r²SCAN run on amorphous In-Ga-Zn oxide (In:Ga:Zn = 1:2:1), O atom (bonded to 1 In, 1 Ga and 1 Zn; 3.79 Å from the defect) at interstitial H (charge -1; as H on metal; nearest metals Ga at 1.6 Å, Zn at 2.1 Å, Ga at 2.7 Å, Ga at 3.1 Å and Ga at 3.2 Å) (remark: such values missed their lab check; a learned potential made the glass; usually not the lowest form at this charge; includes a lasting rearrangement of the glass) finished: quadrupole coupling C_Q of ¹⁷O = 5.60 MHz, field-gradient asymmetry η = 0.18
r²SCAN run on reduced-density amorphous InGaZnO4 (ρ = 5.24 g cm⁻³), O atom (bonded to 1 In and 3 Zn at 1.94 to 2.14 Å), quenched sample no. 6, free of defects (remark: such values missed their lab check; a learned potential made the glass) finished: quadrupole coupling C_Q of ¹⁷O = 2.71 MHz, field-gradient asymmetry η = 0.43
r2SCAN with semicore states run on non-crystalline In–Ga–Zn oxide with [In]:[Ga]:[Zn] = 1:4:1, O atom (bonded to 3 Ga at 1.85 to 1.93 Å), quenched sample no. 2, free of defects (remark: such values missed their lab check; a learned potential made the glass) finished: quadrupole coupling C_Q of ¹⁷O = 4.37 MHz
LAK on r2SCAN geometries run on amorphous In-Zn-O with In:Zn = 1:1, O atom (bonded to 3 In and 1 Zn; to 2 In and 1 Zn without the defect; 3.59 Å from the defect) at an O vacancy (charge 0; the missing O was bonded to 3 In and 1 Zn; nearest metals In at 2.0 Å, In at 2.4 Å, Zn at 2.6 Å, In at 2.8 Å and Zn at 3.4 Å) (remark: such values missed their lab check; a learned potential made the glass) finished: quadrupole coupling C_Q of ¹⁷O = 3.20 MHz
r²SCAN run on amorphous Ga-Zn-O with Ga:Zn = 1:2, O atom (neighbours Zn at 1.86 Å (which has 3 O), Ga at 1.87 Å (4 O), Ga at 1.97 Å (4 O); 2.21 Å from the defect) at an O vacancy (charge +2; the missing O was bonded to 1 Ga and 3 Zn; nearest metals Ga at 2.1 Å, Zn at 2.2 Å, Zn at 2.4 Å, Zn at 3.1 Å and Zn at 3.1 Å) (remark: such values missed their lab check; a learned potential made the glass; the sign means little, as η is near 1) finished: quadrupole coupling C_Q of ¹⁷O = 5.07 MHz, field-gradient asymmetry η = 0.94
HSE06 on r2SCAN geometries run on amorphous In-Zn-O with In:Zn = 1:2, O atom (bonded to 1 In and 3 Zn; 3.42 Å from the defect) at interstitial H (charge -1; as H on metal; nearest metals Zn at 1.6 Å, In at 2.0 Å, Zn at 2.3 Å, Zn at 2.8 Å and In at 3.3 Å) (remark: such values missed their lab check; a learned potential made the glass; usually not the lowest form at this charge) finished: quadrupole coupling C_Q of ¹⁷O = -2.61 MHz
LAK on r2SCAN geometries run on non-crystalline In–Ga–Zn oxide with [In]:[Ga]:[Zn] = 2:3:1, O atom (bonded to 2 In, 1 Ga and 1 Zn; 3.61 Å from the defect) at an O vacancy holding two H (charge +2; as one H on metal and a hydroxyl; the missing O was bonded to 1 In and 2 Ga; nearest metals Ga at 2.0 Å, In at 2.0 Å, Ga at 2.5 Å, Zn at 3.5 Å and Ga at 3.5 Å) (remark: such values missed their lab check; a learned potential made the glass) finished: quadrupole coupling C_Q of ¹⁷O = 3.48 MHz
LAK on r2SCAN geometries run on amorphous In-Ga oxide (In:Ga = 3:1), O atom (bonded to 4 In; 3.71 Å from the defect) at an O vacancy (charge +2; the missing O was bonded to 2 In and 1 Ga; nearest metals In at 2.1 Å, Ga at 2.4 Å, In at 2.8 Å, In at 3.1 Å and In at 3.5 Å) (remark: such values missed their lab check; a learned potential made the glass; includes a lasting rearrangement of the glass) finished: quadrupole coupling C_Q of ¹⁷O = 2.26 MHz
HSE06 on r2SCAN geometries run on amorphous In-Ga-Zn oxide (In:Ga:Zn = 4:1:1), O atom (bonded to 3 In and 1 Ga; 3.72 Å from the defect) at an O vacancy (charge 0; the missing O was bonded to 3 In and 1 Zn; nearest metals In at 1.7 Å, In at 2.1 Å, Zn at 2.3 Å, In at 2.4 Å and Zn at 3.3 Å) (remark: such values missed their lab check; a learned potential made the glass; it may ionize in a larger cell) finished: quadrupole coupling C_Q of ¹⁷O = 2.17 MHz
r²SCAN run on amorphous In-Ga-Zn oxide (In:Ga:Zn = 4:2:3), O atom (bonded to 2 In and 2 Ga; 3.36 Å from the defect) at interstitial H (charge +1; as a hydroxyl; nearest metals Zn at 2.3 Å, Zn at 2.4 Å, In at 2.7 Å, In at 2.8 Å and Ga at 2.9 Å) (remark: such values missed their lab check; a learned potential made the glass; the structure isn't a minimum in HSE06; includes a lasting rearrangement of the glass) finished: quadrupole coupling C_Q of ¹⁷O = 3.23 MHz, field-gradient asymmetry η = 0.57
HSE06 on r2SCAN geometries run on amorphous Ga-Zn-O with Ga:Zn = 1:1, O atom (of a hydroxyl; neighbours Zn at 1.97 Å (which has 4 O), Zn at 1.98 Å (4 O), Zn at 2.26 Å (4 O); H at 0.973 Å; 0.97 Å from the defect) at interstitial H (charge -1; as a hydroxyl; nearest metals Zn at 2.5 Å, Ga at 2.6 Å, Zn at 2.6 Å, Zn at 2.6 Å and Zn at 2.6 Å) (remark: such values missed their lab check; a learned potential made the glass; it may ionize in a larger cell; metals trap two of the electrons, and in HSE06 such forms are almost never as stable as charge +1; includes a lasting rearrangement of the glass) finished: quadrupole coupling C_Q of ¹⁷O = -5.79 MHz, field-gradient asymmetry η = 0.68
r²SCAN run on non-crystalline In–Ga–Zn oxide with [In]:[Ga]:[Zn] = 3:2:1, O atom (bonded to 2 In, 1 Ga and 1 Zn at 2.05 to 2.26 Å), quenched sample no. 1, free of defects (remark: such values missed their lab check; a learned potential made the glass) finished: quadrupole coupling C_Q of ¹⁷O = -2.63 MHz, field-gradient asymmetry η = 0.52
HSE06 on r2SCAN geometries run on non-crystalline In–Ga–Zn oxide with [In]:[Ga]:[Zn] = 3:1:2, O atom (bonded to 1 In and 3 Zn; 3.23 Å from the defect) at an O vacancy (charge 0; the missing O was bonded to 3 In and 1 Zn; nearest metals Zn at 1.6 Å, In at 1.9 Å, In at 2.5 Å, In at 2.9 Å and In at 3.1 Å) (remark: such values missed their lab check; a learned potential made the glass; it may ionize in a larger cell) finished: quadrupole coupling C_Q of ¹⁷O = 2.09 MHz
HSE06 on r2SCAN geometries run on amorphous In-Ga-Zn oxide (In:Ga:Zn = 5:1:6), O atom (bonded to 2 In and 2 Zn; 3.04 Å from the defect) at an O vacancy (charge 0; the missing O was bonded to 3 In and 1 Zn; nearest metals In at 1.5 Å, Zn at 1.8 Å, In at 2.3 Å, In at 2.9 Å and Zn at 3.3 Å) (remark: such values missed their lab check; a learned potential made the glass) finished: quadrupole coupling C_Q of ¹⁷O = -2.01 MHz
LAK on r2SCAN geometries run on amorphous In-Ga-Zn oxide (In:Ga:Zn = 10:1:1), O atom (bonded to 4 In at 2.22 to 2.29 Å), defect-free, quenched sample 3 (remark: such values missed their lab check; a learned potential made the glass) finished: quadrupole coupling C_Q of ¹⁷O = -2.60 MHz
r²SCAN run on amorphous In-Ga-Zn oxide (In:Ga:Zn = 1:1:2), O atom (bonded to 2 In, 1 Ga and 1 Zn at 1.81 to 2.35 Å), defect-free, quenched sample 4 (remark: such values missed their lab check; a learned potential made the glass) finished: quadrupole coupling C_Q of ¹⁷O = -3.66 MHz, field-gradient asymmetry η = 0.18